DFT results

When Ru(C2H5)(CO)* dissociation into Ru(C2H5)* and CO* on Ru(0001) is calculated with harmonic transition-state theory on rev-vdW-DF2 (remark: this method missed its lab check on barriers), the log10 of the rate constant of the forward reaction in s⁻¹ at 200 °C is 10.2, the log10 of the rate constant of the forward reaction in s⁻¹ at 300 °C is 10.7, the log10 of the rate constant of the forward reaction in s⁻¹ at 400 °C is 11.1 and the 300 °C reverse rate constant per site at unit coverages, log10(k/s⁻¹) is 9.3.